orthorhombic CdZnSeTe (Pmm2, #25) was studied in DFT (r2SCAN), where its longest distance from Cd to its first shell of neighbours equals 2.801 Å.
Within r²SCAN+rVV10, monoclinic CdSn2I6 (C2/m, #12) (uniaxial strain ∥ [100]: +0.5%) is found to have a longest distance from Cd to its first shell of neighbours of 3.033 Å and a mean transverse strain of -0.127 %.
orthorhombic CdBe4S2Se3 (Imm2, #44) was studied in DFT (r2SCAN), where its longest distance from Cd to its first shell of neighbours equals 2.602 Å.
orthorhombic CdHg4Se3Te2 (Imm2, #44) (-0.8% biaxial strain parallel to (001)) was studied in DFT (r2SCAN), where its longest distance from Cd to its first shell of neighbours equals 2.813 Å and its strain normal to the (001) plane equals 1.181 %.
Within DFT (r2SCAN), orthorhombic CdZn7Se2Te6 (Pmm2, #25) (-1.6% biaxial strain parallel to (010)) is found to have a longest distance from Cd to its first shell of neighbours of 2.769 Å and a strain normal to the (010) plane of 1.239 %.
monoclinic CdHgSe2 (Cm, #8) (+1.5% biaxial strain parallel to (001)) was studied in DFT (r2SCAN), where its longest distance from Cd to its first shell of neighbours equals 2.674 Å and its strain normal to the (001) plane equals -1.907 %.
orthorhombic MgCd2Zn2S5 (Imm2, #44) (-0.5% biaxial strain parallel to (001)) was studied in hybrid DFT (HSE06), where its longest distance from Cd to its first shell of neighbours equals 2.530 Å and its strain normal to the (001) plane equals 0.638 %.
Within DFT (r2SCAN), CuCd2InSe4 (Cm) (+1% biaxial strain in the (010) plane) is found to have a longest distance from Cd to its first shell of neighbours of 2.709 Å and a strain normal to the (010) plane of -0.971 %.
Within DFT (r2SCAN), orthorhombic MgCd4S2Se3 (Imm2, #44) (-3% biaxial strain parallel to (001)) is found to have a longest distance from Cd to its first shell of neighbours of 2.632 Å and a strain normal to the (001) plane of 4.268 %.
Cd3In2GaP3Se3 (Cm) (at 3 GPa) was studied in hybrid DFT (HSE06), where its longest distance from Cd to its first shell of neighbours equals 2.628 Å and its change in volume equals -4.343 %.
Within DFT (r2SCAN), monoclinic CdSnSiO5 (C2/c, #15) (uniaxial strain ∥ [001]: -1.6%) is found to have a longest distance from Cd to its first shell of neighbours of 2.455 Å and a mean transverse strain of 0.195 %.
Cd2Sn3O8 (C2/m) (at 4.5 GPa) was studied in DFT (r2SCAN), where its longest distance from Cd to its first shell of neighbours equals 2.387 Å and its change in volume equals -3.659 %.